First-principles data

[r2SCAN+rVV10] Au2ZrBr6 (space group C2/m): heat of formation = -0.85 eV atom⁻¹
[r2SCAN+rVV10] Y5IrPt2As2 (space group Cmcm), spin-paired calculation: heat of formation = -1.37 eV atom⁻¹
[r2SCAN] CuF (space group P3_121): heat of formation = -1.14 eV atom⁻¹
[r2SCAN] RaSrNi2Si2 (space group Pcca): heat of formation = -0.48 eV atom⁻¹
[r2SCAN] BaCu2S2 (space group C2/m): heat of formation = -1.10 eV atom⁻¹
[r2SCAN] CdRh2S4 (space group Fd-3m): heat of formation = -0.69 eV atom⁻¹
[optB86b-vdW] CuCdI3 (space group P-3m1): heat of formation = -0.39 eV atom⁻¹
[r2SCAN+rVV10] RbBeAs (space group P6_3/mmc): heat of formation = -0.50 eV atom⁻¹
[r2SCAN] ordered PdGa0.5Al0.5 (space group R-3): heat of formation = -0.78 eV atom⁻¹
[r2SCAN+rVV10] Tl2CuRhCl6 (space group R3): heat of formation = -1.00 eV atom⁻¹
[r2SCAN] ZnSnF4 (space group P2_13): heat of formation = -2.43 eV atom⁻¹
[r2SCAN] MgAu3 (space group P6_3/mmc): heat of formation = -0.40 eV atom⁻¹
[r2SCAN] Al4B6O15 (space group R3): heat of formation = -2.88 eV atom⁻¹
[PBE] Na2CuH3 (space group P-62m): heat of formation = -0.07 eV atom⁻¹
[r2SCAN+rVV10] Ag2WS4 (space group I-42m): heat of formation = -0.34 eV atom⁻¹
[r2SCAN] AgS2 (space group Pnnm): heat of formation = -0.08 eV atom⁻¹
[r2SCAN] Mg8Os3SnH18 (space group Pm-3m): heat of formation = -0.39 eV atom⁻¹
[PBE] CsAu3 (space group P-62m): heat of formation = -0.26 eV atom⁻¹
[PBE] Pt3Be2Pb (space group P6/mmm): heat of formation = -0.40 eV atom⁻¹
[PBE] CsPt4Ge4 (space group I4/m): heat of formation = -0.45 eV atom⁻¹
[r2SCAN] TmRh6P4 (space group P-6): heat of formation = -0.98 eV atom⁻¹
[r2SCAN+rVV10] HfGeSe (space group P4/nmm): heat of formation = -1.09 eV atom⁻¹
[r2SCAN+rVV10] Li2TiMoO6 (space group R3): heat of formation = -2.61 eV atom⁻¹
[r2SCAN] YNi4As2 (space group P4_2/mnm): heat of formation = -0.65 eV atom⁻¹